Formula; Space group; Theory; Remark; Energy per atom referenced to the I4/m atomic arrangement [meV/atom]
Sr2ZrTiO6; P4/mcc; PBE+D2; doubtful: it includes the strain energy of another functional's geometry; 13.01